amorphous In-Ga oxide (In:Ga = 1:5), In atom (bonded to 5 O; 2.52 Å from the defect) at interstitial H (charge -1; as H on metal; nearest metals Ga at 1.5 Å, Ga at 2.5 Å, In at 2.5 Å, Ga at 3.0 Å and Ga at 3.2 Å) | r²SCAN (remark: such values missed their lab check, which had only other elements; a learned potential made the glass; usually not the lowest form at this charge; includes a lasting rearrangement of the glass) | C_Q (e²qQ/h) of ¹¹⁵In -129 MHz | EFG asymmetry parameter η 0.69
body-centered cubic Mo, vacancy-mediated Re diffusion on the Mo sublattice, path: the lowest for long-range travel | r²SCAN (remark: a rival form or path lies close; the same calculation in PBEsol missed its lab check) | migration volume (positive if pressure raises the barrier) 0.3 Å3 | lowest slope of migration energy vs. tensile biaxial strain in the (110) plane among hop orientations -26 meV/% | biaxial strain sensitivity of the activation energy for migration, (110) plane, tension positive, signed maximum over orientations 16 meV/% | change in migration barrier per unit tensile strain, uniaxial stress along [100] -2 meV/%
gas-phase dissociation BMeI⁻ → BI⁻ + CH3 | ωB97M-V//ωB97X-D3(BJ) (remark: not checked against measurements) | ΔE of dissociation at 0 K 3.54 eV
amorphous In-Ga-Zn oxide (In:Ga:Zn = 2:1:3), Zn atom (bonded to 5 O; 3.49 Å from the defect) at interstitial H (charge -1; as H on metal; nearest metals Ga at 1.6 Å, Ga at 2.0 Å, Zn at 2.6 Å, Zn at 3.1 Å and In at 3.3 Å) | r²SCAN (remark: not checked against measurements; a learned potential made the glass; usually not the lowest form at this charge; without the cell's charged background, about 0.2 eV higher per unit of positive charge; with the core hole its sign may differ) | Zn 1s XPS binding energy shift (initial-state approximation) referenced to the mean of all Zn sites in the defect-free film 0.10 eV | Zn 1s binding energy shift in the initial-state approximation, relative to the same atom without the defect -0.02 eV
the gas-phase dissociative electron attachment e⁻ + Si(OMe)4 → Si(OMe)3⁻ + OCH3 | ωB97M-V//ωB97X-D3(BJ) (remark: not checked against measurements) | thermochemical onset at 0 K 3.82 eV
uncovered (0001) face of cobalt, C atom (bonded to O and Mo, and to 2 Co of the surface) of intact adsorbed Mo(CO)6, coverage = 1.19/nm2 | RPBE ΔSCF on r2SCAN+rVV10 geometries (remark: its lab check passed, but had no case like this; at best metastable, as a reacted form is lower) | C 1s core-level binding energy (CLBE, Fermi-level reference, aligned to one measured peak) 285.59 eV
a free-standing (001) film of 6 cation layers cut from polar orthorhombic (Pca21) ZrO2, polar axis c, at -3% biaxial strain, bare, faces named by its polarization as cut | r2SCAN+rVV10 (remark: this method missed its lab check; the film left that phase as it relaxed, and what it became depends on the search) | expansion (+) or contraction (−) of the 1–2 cation layer spacing relative to bulk (numbering starts at the face the polarization points toward) 2.9 % | expansion (+) or contraction (−) of the 2–3 cation layer spacing relative to bulk (numbering starts at the face the polarization points toward) 2.0 % | expansion (+) or contraction (−) of the 3–4 cation layer spacing relative to bulk (numbering starts at the face the polarization points toward) 1.6 % | expansion (+) or contraction (−) of the 4–5 cation layer spacing relative to bulk (numbering starts at the face the polarization points toward) 2.0 % | expansion (+) or contraction (−) of the 5–6 cation layer spacing relative to bulk (numbering starts at the face the polarization points toward) 2.9 %
NiAl (Pm-3m), interstitial F, most stable site, F next to 2 Al and 2 Ni | r²SCAN | Bader charge on F -0.99 e | Bader atomic volume of fluorine 8.8 Å3